DFT results

ZrNbCN (P4/mmm) by PBEsol -> density of states within about 0.2 eV of the Fermi energy 0.356 states/eV per atom, Fermi-surface average of v<sub>F</sub> 7.905 10⁵ m/s
MnFeCo (I4mm), uniaxial [110] strain of -3%, laterally clamped by PBEsol (remark: doubtful) -> density of states within about 0.2 eV of the Fermi energy 1.344 states/eV per atom, Fermi-surface average of v<sub>F</sub> 2.862 10⁵ m/s, spin polarisation near the Fermi level -20.35 %, maximum local spin moment 1.321 μ_B, elastic strain energy 10.93 meV/atom, longitudinal stress in uniaxial tension (+) or compression (−) -12.21 GPa